First-principles data

| Compound | Symmetry | System | Method | Result |
|---|---|---|---|---|
| alpha-tellurium dioxide | - | Rh_Te defect | r2SCAN meta-GGA | Bader charge of the Rh atom (defect charge -5) 0.65 e |
| Mg3CdTe4 | P-43m | Rh on Mg's site, an ordered alloy | r2SCAN+rVV10 | Bader charge of the Rh atom (defect charge +2) 0.02 e; Bader charge of the Rh atom (defect charge 0) 0.15 e; Bader charge of the Rh atom (defect charge -1) 0.01 e |
| gallium phosphide (GaP) | - | Rh_Ga defect | r2SCAN meta-GGA | Bader charge of the Rh atom (defect charge +2) 0.03 e; Bader charge of the Rh atom (defect charge +1) 0.03 e; Bader charge of the Rh atom (defect charge 0) -0.03 e |